First-principles data

Q: What does r2SCAN+U give for the calcium chromium niobium oxide Ca2CrNbO6 in P21/c?
A: The formation enthalpy is -3.13 eV per atom.